Simulation summary

We ran DFT-PBE on ZrW5N6 [P-31m] (-1% uniaxial strain along [1-100]) and found that its average volume per atom is 10.5 Å³ per atom.